Simulation summary

HSE06-D3(BJ)//r2SCAN+rVV10 with a CCSD(T) cluster correction run on (110) surface of silicon with every outermost atom terminated by a single hydrogen atom, etch step (*Si)(*SiH)2SiF + HCl(g) → (*SiH)2SiClF + *SiH (HCl breaking the Si-Si back bond), A_cell = 1.25 nm² (remark: r2SCAN+rVV10 missed its lab check on barriers) finished: E_act (adsorbed reactants → TS) = 2.42 eV, saddle-point energy relative to the separated-reactant asymptote = 2.19 eV, reverse activation energy = 2.77 eV